Crystal  Space group  Case  Functional  Remark  Result
4H-silicon carbide  -  P-C pair (P_Si–C_i)  hybrid DFT (HSE06)  -  Eb (energy released on pairing) for P_Si• + C_i•• -> (P_Si-C_i)••• -1.21 eV; Eb (energy released on pairing) for P_Si• + C_i• -> (P_Si-C_i)•• -0.42 eV; Eb (energy released on pairing) for P_Si• + C_i× -> (P_Si-C_i)• 0.41 eV; Eb (energy released on pairing) for P_Si• + C_i′ -> (P_Si-C_i)× 1.38 eV; Eb (energy released on pairing) for P_Si• + C_i′′ -> (P_Si-C_i)′ 2.08 eV
La2SnS5  Pbam  F on S's site, site 2d at 0 0.5 0.5  r2SCAN with HSE06 band edges  -  E(0/1+) - E_VBM 0.59 eV; E_CBM - E(0/1+) 0.01 eV
monoclinic Ba3Bi2O16P4  C2/c, no. 15  -  r2SCAN with HSE06 band edges  only lower bounds  n-type pinning energy below the conduction band minimum 1.59 eV
gamma-CuTi  P4/nmm, no. 129  neutral vacancy on the Ti sublattice (VTi), Ti-rich  DFT (r2SCAN)  ends as Cu on Ti's site beside a vacancy of Cu  ΔEf 2.43 eV
tetragonal Hf3O8Si  I-42m, no. 121  (001) face, top layer 2 O, then HfSi, from the bulk band edges  hybrid DFT (HSE06)  -  conduction band minimum below the vacuum level 2.46 eV
tetragonal CuGa3La  I4mm, no. 107  (001) face, top layer La, then Ga  DFT (r2SCAN)  -  work function Φ 2.62 eV
trigonal hafnium molybdate  P-31c, no. 163  -  hybrid DFT (HSE06)  -  computed single-layer band gap 5.16 eV
simple cubic antimony  -  (210) face, top layer half a plane of Sb, then Sb  r2SCAN+rVV10  -  Δz of surface Sb (positive away from the slab center) -0.08 Å